First-principles data

Task: estimate the r2SCAN meta-GGA result for hexagonal Nb3SnSe6 [P6322].
Answer: dNN(Nb–Se) 2.60 Å and dNN(Sn–Se) 2.94 Å